scandium platinum silicide (Sc3Pt7Si4) (P-1), neutral Si on the Pt site (SiPt) (next to 4 Si), 28-atom supercell by HSE06 => DOS near E_F (about ±0.4 eV) 0.308 states/eV per atom
Pd4Au3Al (I4/mmm), neutral Al-on-Au antisite (next to 4 Al and 8 Pd), 32-atom cell by r2SCAN => DOS near E_F (about ±0.4 eV) 0.271 states/eV per atom